In14IrLa16O48Tl [P-1] / r2SCANh / net magnetic moment μ 0.00 μB/atom
AlLa4Ni [F-43m] / DFT-r2SCAN / net magnetic moment μ 0.15 μB/atom
niobium titanium phosphate (TiNb(PO4)3) [R3c] / DFT-HSE06 / net magnetic moment μ 0.00 μB/atom
NaYHf8C2N8 [P2/m] / DFT-PBEsol / net magnetic moment μ 0.00 μB/atom
BeGeHf [P6_3/mmc] / DFT-r2SCAN / net magnetic moment μ 0.00 μB/atom
Ni12O15Rh2 [C2/m] / r2SCAN+U / net magnetic moment μ 0.00 μB/atom
AgBaFTe [P4/mmm] / r2SCAN+rVV10 / net magnetic moment μ 0.00 μB/atom
HSeZr2 [P4/nmm] / r2SCAN+rVV10 / net magnetic moment μ 0.00 μB/atom
Ag2O12Sr7 [R32] / DFT-r2SCAN / net magnetic moment μ 0.00 μB/atom
NiPtSi [Pnma] / DFT-r2SCAN / net magnetic moment μ 0.00 μB/atom
HfLa8O24Sc7 [P-1] / DFT-r2SCAN / net magnetic moment μ 0.00 μB/atom
Sr2ZnGe3(PO4)6 [P1] / DFT-r2SCAN / net magnetic moment μ 0.00 μB/atom
cadmium hafnate (CdHfO3) [R-3] / HSE06+D3 / net magnetic moment μ 0.00 μB/atom
ordered Ge0.125Si0.875 [P6_3mc] / DFT-HSE06 / net magnetic moment μ 0.00 μB/atom
TiW2Cr2Co5Ge5 [Imm2] / DFT-r2SCAN / net magnetic moment μ 0.00 μB/atom
BiFe4Ga [P-62m] / DFT-r2SCAN / net magnetic moment μ 1.71 μB/atom
Bi4O16W3Zn [Ccc2] / DFT-r2SCAN / net magnetic moment μ 0.00 μB/atom
thallium manganese fluoride (TlMnF3) [Pm-3m] / r2SCAN+U / net magnetic moment μ 0.00 μB/atom
Zr2Cu2GeSi [Cmcm] / DFT-r2SCAN / net magnetic moment μ 0.00 μB/atom
hexagonal GST / r2SCAN+rVV10 / net magnetic moment μ 0.00 μB/atom
AgBa4Cu5 [R3m] / DFT-r2SCAN / net magnetic moment μ 0.00 μB/atom
Hf15MoC16 [P63/mmc] / DFT-r2SCAN / net magnetic moment μ 0.00 μB/atom
Sr5Pt2CuAgSb4Cl2 [R3m] / r2SCAN+rVV10 / net magnetic moment μ 0.00 μB/atom
YBi3O6 [R3c] / DFT-r2SCAN / net magnetic moment μ 0.00 μB/atom
Hf2NZr [Cmmm] / DFT-r2SCAN / net magnetic moment μ 0.00 μB/atom
Co2LaO8PrSrTh [P4mm] / r2SCAN+U (remark: 4f moments left out) / net magnetic moment μ 0.00 μB/atom
K2Sc6Te9 [P-62m] / DFT-PBEsol / net magnetic moment μ 0.00 μB/atom
Zr2Sn [Pnma] / DFT-r2SCAN / net magnetic moment μ 0.00 μB/atom
Cs2H2SSe [P4/m] / r2SCAN+rVV10 / net magnetic moment μ 0.00 μB/atom
Sc2Nb5C5 [P-1] / DFT-r2SCAN / net magnetic moment μ 0.00 μB/atom
Be3MgS4 [P6_3mc] / DFT-HSE06 / net magnetic moment μ 0.00 μB/atom
Cl3Eu6F11 [Pm] / DFT-r2SCAN (remark: the magnetic order is undecided) / net magnetic moment μ 2.00 μB/atom